{"formula": "am-HfO₂ with 6.7 F per nm² of surface", "case": "ligand transfer F* + Al(C2H5)3 → C2H5* + AlF(C2H5)2, which hands C2H5 to a top Hf atom (originally bonded to 5 F and 1 O), periodic surface cell, 1.19 nm² in area", "xc": "rev-vdW-DF2//r2SCAN+rVV10", "remark": "r2SCAN+rVV10 missed its lab check on barriers; a higher saddle may lie on the way; a lower path may exist; a more strongly bound state lies off this path; one patch of a glass that a learned potential made; the barrier may be largely the molecule's release from another site; the surface is metastable, as it has a lower form", "overall activation energy with desorption included, taken as the largest climb from any state to a later one [eV]": 1.57}
{"formula": "gallium phosphide (GaP)", "case": "Pt at the Ga position, total spin moment of 1 μB in the 0 charge state and 0 μB in the -1 charge state", "xc": "HSE06", "remark": "the spin is unsure; a lower electronic state was found; such barriers missed their lab check, and real ones can be far lower", "Marcus barrier for electron capture in charge state 0 [eV]": 1.62, "Marcus barrier for hole capture in charge state -1 [eV]": 0.59}
{"formula": "antipolar Pbca phase of ZrO₂ with Y substituted on 12.5% of the cation sites and 3.12% of the O sites vacant for charge compensation", "case": "+2% biaxial strain relative to the polar phase's (001) plane, lowest-energy orientation for this phase, one Zr₂₈Y₄O₆₂ SQS cell", "xc": "r2SCAN+rVV10", "cell volume normalized per cation site [Å³]": 35.12, "average in-plane normal stress, (σ_1 + σ_2)/2, tension positive [GPa]": 6.0}
{"formula": "[Cu(C₅H₁₀NO₂S)(H₂O)₂](aq)", "case": "distorted tetrahedral, singlet, ligand bound by 1 amine N and 1 thioether S; ligand, in any protonation state: L-methioninate", "xc": "ωB97M-V/SMD//B3LYP-D4 with no outer waters", "intrinsic atomic orbital (IAO) charge of the Cu atom [e]": 0.69, "intrinsic atomic orbital charge on the L-methioninate ligand [e]": -0.71, "mean IAO partial charge on the H₂O ligands [e]": 0.01, "IAO charge on the most positive H [e]": 0.429}
{"formula": "a shorted capacitor of polar (Pca21) HfO2 (111) between Ru(0001) electrodes", "case": "6 cation planes thick, hcp Ru strained to fit the film, abrupt single-domain model, polarization counted from cubic fluorite, with 1/2 O removed and 1/2 N added for each outermost cation at its top interface, polarized toward the top interface, at the interface that the polarization points toward", "xc": "r2SCAN+rVV10", "remark": "not checked against measurements", "number of contacts from film Hf to electrode Ru, normalized by interface area [per nm²]": 37.9, "d_min(Hf_film–Ru_electrode) [Å]": 2.69, "average contact length d_avg from hafnium in the film to ruthenium in the electrode [Å]": 3.29}
{"formula": "the reactant complex of the gas-phase ligand exchange RhF6 + SiH3N(CH3)2 → Rh(N(CH3)2)F5 + SiH3F", "case": "quartet", "xc": "ωB97X-D3(BJ)", "Si-F bond distance (bond that forms during the reaction) [Å]": 2.28, "Mayer bond order (MBO) of the Si–F bond created during the reaction": 0.21}
{"formula": "rutile GeO2", "sg": "P42/mnm", "case": "Cu on Ge's site, net spin 4 μB at charge +1 and 3 μB at charge 0", "xc": "DD-r2SCAN", "remark": "from an extrapolated curve; such values missed their lab check", "E_rel (q = +1, from the q = 0 geometry) [eV]": 1.19, "Huang–Rhys factor S for relaxation in charge state +1 from the geometry of charge state 0": 27}
{"formula": "a-InZnO (In:Zn = 1:3)", "case": "O atom (bonded to 2 In and 2 Zn; 3.67 Å from the defect) at interstitial H (charge +1; as a hydroxyl; nearest metals Zn at 2.4 Å, Zn at 2.5 Å, In at 2.6 Å, In at 2.7 Å and In at 2.7 Å)", "xc": "r2SCAN", "remark": "such values missed their lab check; a learned potential made the glass", "¹⁷O quadrupolar coupling constant C_Q [MHz]": -2.90, "EFG asymmetry parameter η": 0.79}
{"formula": "La₂O₃(0001) (hexagonal phase, clean surface)", "case": "Mo atom (bonded to 6 C) of intact adsorbed Mo(CO)6, coverage = 0.83/nm2", "xc": "r2SCAN ΔSCF on r2SCAN+rVV10 geometries", "remark": "not checked against measurements; a bond of the surface opens; less sure for a transition metal in a compound", "initial-state part of the Mo 3d5/2 shift (relative to Mo bonded to 6 C in gaseous hexacarbonylmolybdenum) [eV]": -1.12}
{"formula": "C-type yttrium oxide", "case": "Y vacancy, Y site with O coordination number 6 and average bond distance 2.28 Å, supercell moment 3 μB for charge +2, 2 μB for charge +1", "xc": "r2SCAN", "remark": "the spin is unsure; one charge would lose its carrier to a band; such energies were too low in their lab check", "classical (Franck-Condon) emission energy for radiative electron capture at charge +2 [eV]": 4.04}
{"formula": "a-GaZnO (Ga:Zn = 5:1)", "case": "Ga atom (bonded to 4 O at 1.79 to 1.88 Å) (the lower in coupling of 2 such), no defects, quench #8", "xc": "LAK on r2SCAN geometries", "remark": "such values missed their lab check; a learned potential made the glass", "quadrupole interaction constant C_Q of the ⁷¹Ga nucleus [MHz]": -18.5}
{"formula": "β-silicon nitride", "case": "complex formed by Ti at the Si position and C at the Si position, overall spin moment 0 μB when the defect charge is 0, 1 μB when it is -1, metastable arrangement when it is -1", "xc": "r2SCAN", "remark": "this method missed its lab check", "(0/-1) charge transition level above the VBM [eV]": 3.12, "(0/-1) charge transition level below the CBM [eV]": 1.87}